Computed values

SrPtN in P4/mmm, no. 123 by DFT (PBE) → formation energy -0.7 eV/atom
BaGe6 in Cmcm by r2SCAN+rVV10 → formation energy -0.2 eV/atom
rhenium(V) oxide in P2/m, no. 10, without spin polarization by r2SCAN meta-GGA → formation energy -1.6 eV/atom
Bi2ZnPdO6 in P21/c, no. 14 by r2SCAN meta-GGA → formation energy -1.1 eV/atom